First-principles data

rhombohedral chromium(III) bromide, -1.5% uniaxial deformation along [1-100] / rev-vdW-DF2 / lattice constant a 6.257 angstrom / c-axis lattice parameter 18.27 angstrom / mass per unit volume 4.649 g/cm³ / average nearest-neighbor distance ⟨d_NN⟩ 2.497 angstrom / min. Br–1NN distance 2.496 angstrom / first-shell Br bond distance (max.) 2.507 angstrom; vs experimental value: unstrained CrBr3 (R-3): density = 4.63 g/cm³; unstrained CrBr3 (hexagonal cell, R-3): a = 6.26, c = 18.2 Å